crystal & system & method & remark & result \\
\hline
Hf$_{0.5}$Zr$_{0.5}$O$_{2}$:Sn (Pca2₁, Sn on 18.8% of cation sites) & all stresses relaxed to zero, one SQS model Hf$_{13}$Zr$_{13}$Sn$_{6}$O$_{64}$, homogeneous (not domain-wall) switching with polar and spacer layers swapped & PBEsol & not checked against measurements & switching barrier 34.0 meV per formula unit; energy of the reversed state relative to the start, with the dopants left in place -2.7 meV per formula unit; spontaneous polarization (half the charge switched along c) 45.9 μC/cm² \\
yttrium-doped Hf$_{0.5}$Zr$_{0.5}$O$_{2}$ in the polar Pca2_1 phase, Y on 6.25% of cation sites with compensating V_O on 1.56% of O sites & (001) film, +2% biaxial strain, Hf$_{15}$Zr$_{15}$Y$_{2}$O$_{63}$ SQS cell, homogeneous polarization switching via the tetragonal phase & LDA & not checked against measurements; the tetragonal structure is no minimum here, so the path may pass by others & switching barrier 45.7 meV per formula unit; energy of the reversed state relative to the start, with the dopants left in place 13.4 meV per formula unit; spontaneous polarization (half the charge switched along c) 46.1 μC/cm² \\
polar orthorhombic (Pca21) ZrO2 with Ca on 3.12% of the cation sites and compensating vacancies on 1.56% of the O sites & (111) film at +2% biaxial strain, one quasi-random Zr31CaO63 cell, lowest unconstrained path found for polarization reversal in 32 formula units & LDA & not checked against measurements & switching barrier 9.2 meV per formula unit \\
Al$_{0.67}$Sc$_{0.33}$N (wurtzite), Ga content 8.33% of cation sites & (0001) film, -3% biaxial strain, one Al$_{28}$Sc$_{16}$Ga$_{4}$N$_{48}$ SQS, lowest-barrier unconstrained switching path found, 48 f.u. & r2SCAN+rVV10 & not checked against measurements & switching barrier 71.9 meV per formula unit \\
polar orthorhombic (Pca21) ZrO2 with Y on 6.25% of the cation sites and compensating vacancies on 1.56% of the O sites & (001) film at +2% biaxial strain, one quasi-random Zr30Y2O63 cell, lowest unconstrained path found for polarization reversal in 32 formula units & PBEsol & not checked against measurements; the path passes a structure below both polar states & switching barrier 9.3 meV per formula unit \\
ZrO$_{2}$:Ti (Pca2₁, Ti on 18.8% of cation sites) & 0 GPa, one Zr$_{26}$Ti$_{6}$O$_{64}$ quasirandom supercell, spatially uniform +P to −P switching, tetragonal pathway & PBEsol & not checked against measurements & switching barrier 31.2 meV per formula unit; energy of the reversed state relative to the start, with the dopants left in place -1.4 meV per formula unit; spontaneous polarization (half the charge switched along c) 52.0 μC/cm² \\
wurtzite Al0.67Sc0.33N with Lu on 16.7% of the cation sites & stress-free, one quasi-random Al24Sc16Lu8N48 cell, uniform polarization reversal through the layered hexagonal structure & PBEsol & not checked against measurements & switching barrier 36.6 meV per formula unit; energy of the reversed state relative to the start, with the dopants left in place 0.2 meV per formula unit; spontaneous polarization (half the charge switched along c) 84.2 μC/cm² \\
calcium-doped HfO$_{2}$ in the polar Pca2_1 phase, Ca on 3.12% of cation sites with compensating V_O on 1.56% of O sites & (001) film, +1% biaxial strain, Hf$_{31}$CaO$_{63}$ SQS cell, homogeneous polarization switching via the tetragonal phase & r2SCAN+rVV10 & not checked against measurements; the tetragonal structure is no minimum here, so the path may pass by others & switching barrier 70.3 meV per formula unit; energy of the reversed state relative to the start, with the dopants left in place 15.0 meV per formula unit; spontaneous polarization (half the charge switched along c) 46.3 μC/cm² \\